Computed values

[GFN1-xTB (tight binding)] B₄P₂AsSb (#115): average electron effective mass = 0.50 m₀